Q: What does DFT (r2SCAN) give for an O atom (neighbours Ga at 1.84 Å (which has 4 O), Zn at 1.95 Å (4 O), In at 2.12 Å (4 O); 3.2 Å from the defect) at an O vacancy (charge +1; the missing O was bonded to 1 In and 3 Zn; nearest metals Zn at 2.0 Å, In at 2.1 Å, Zn at 2.2 Å, Zn at 2.5 Å and Zn at 3.4 Å) in am-InGaZnO4 (remark: a learned potential made the glass; it may ionize in a larger cell; this form is never the stable one in HSE06)?
A: The s-channel spin population in the atom's projector augmented-wave sphere is 0.006 electrons and the p-electron spin moment of the atom within its PAW sphere is 0.048 electrons.